DFT results

Crystal; System; Method; Remark; Result
ZrO2, tetragonal, S.G. P42/nmc, 18.8% of cation sites occupied by Ti; zero pressure, one Zr26Ti6O64 SQS; r2SCAN+rVV10; "this method missed its lab check; the tetragonal cell is distorted, and is tetragonal only on average"; "mean static k value at fixed strain 41.4; lowest principal static dielectric constant at constant strain 19.5; intermediate principal static dielectric constant (strain-clamped) 49.7; highest principal component of the static clamped-strain permittivity 55.1"
polar orthorhombic (Pca21) HfO2; (001) film at -1% biaxial strain, uniform polarization reversal through the tetragonal structure; r2SCAN+rVV10; not checked against measurements; "polarization reversal barrier 89.5 meV per formula unit; spontaneous polarization Ps (half the switched charge along c) 57.2 μC cm⁻²"